{"formula": "gas-phase protonolysis of (MeCp)Rh(chd) by PH3, giving Rh(PH2)(chd) and MeCpH", "case": "MeCpH: 1-methylcyclopentadiene, chd: 1,3-cyclohexadiene", "xc": "ωB97M-V//ωB97X-D3(BJ)", "remark": "this method missed its lab check on activation energies; the saddle lies below the separated products", "ΔH‡ (298 K, singlet path, vs. separated reactants) [kJ mol⁻¹]": 131.8}
{"formula": "abstraction ScBr3(g) + GeH3(g) → ScBr2(g) + GeH3Br(g)", "xc": "ωB97M-V//ωB97X-D3(BJ)", "remark": "this method missed its lab check on activation energies; the saddle lies below the separated products; a lower saddle may exist", "H(TS) − H(separated reactants) at 298 K on the doublet (S = 1/2) surface [kJ mol⁻¹]": -10.1}
{"formula": "the gas-phase insertion Sn(CH3)4 + SiF2 → Sn(SiF2CH3)(CH3)3", "xc": "r2SCAN-D4//ωB97X-D3(BJ)", "remark": "the same calculation in ωB97M-V missed its lab check on activation energies", "ΔH‡ (298 K, singlet path, vs. separated reactants) [kJ mol⁻¹]": 48.5}
{"formula": "reaction of Mo(N(CH3)2)4 with Si2H6 in the gas phase to give MoH(N(CH3)2)3 and CH3N(CH3)SiH2SiH3", "xc": "PBE0-D3(BJ)//ωB97X-D3(BJ)", "remark": "not checked against measurements; the saddle lies below the separated products", "ΔH‡ (298 K, singlet path, vs. separated reactants) [kJ mol⁻¹]": 18.2}
{"formula": "gas-phase ligand exchange between Sn(CH3)4 and Si2H6 to form SnH(CH3)3 and CH3SiH2SiH3", "xc": "CCSD(T)//ωB97X-D3(BJ)", "remark": "not checked against measurements; its basis overbinds saddles with such heavy atoms, so the barrier is probably too low", "ΔH‡ (298 K, singlet path, vs. separated reactants) [kJ mol⁻¹]": 246.3}
{"formula": "gas-phase oxidative addition Ru(cymene) + H2S → RuH(cymene)(SH)", "case": "cymene: p-cymene", "xc": "r2SCAN-D4//ωB97X-D3(BJ) (ωB97X-V for some structures)", "remark": "the same calculation in ωB97M-V missed its lab check on activation energies; spin-contaminated", "ΔH‡ (298 K, singlet path, vs. separated reactants) [kJ mol⁻¹]": -77.3}
{"formula": "gas-phase ligand exchange between GaH(CH3)2 and SiH4 to form GaH2(CH3) and SiH3CH3", "xc": "ωB97M-V//ωB97X-D3(BJ)", "remark": "not checked against measurements", "ΔH‡ (298 K, singlet path, vs. separated reactants) [kJ mol⁻¹]": 113.8}
{"formula": "gas-phase abstraction Ru(PhEt)(chd) + F → Ru(cyclo[CH2CHCHCHCHCH])(PhEt) + HF", "case": "PhEt: ethylbenzene, chd: 1,3-cyclohexadiene", "xc": "PBE0-D3(BJ)//ωB97X-D3(BJ)", "remark": "the same calculation in ωB97M-V missed its lab check on activation energies", "H(TS) − H(separated reactants) at 298 K on the doublet (S = 1/2) surface [kJ mol⁻¹]": -169.4}